We ran r2SCAN on a thin film exposing the (0001) face of In3Ag3Mg (ca. 11 Å thick, in the ordered crystal's own setting, outermost In sites occupied by Zn) and found that its vacuum work function is 4.16 eV.
We ran HSE06 on the (10-10) surface of Y3IrNi2Al3 (space group P-62m) (18.1 Å film) and found that its vacuum work function is 2.99 eV.